First-principles data

2H-NbS2 (space group P63/mmc), -1.2% biaxial strain in the (0001) plane by GFN1-xTB (tight binding) (remark: doubtful: it relaxed to a cell whose proportions differ from the given one's by over 8%) -> electronic DOS in a window of about ±0.2 eV centered on the Fermi energy 1.329 states/eV per atom, strain energy 1.525 meV atom⁻¹, average in-plane stress (tensile positive) -1.883 GPa
Al4InP4Sb (space group R3m, #160) by r²SCAN -> formation energy -0.53 eV atom⁻¹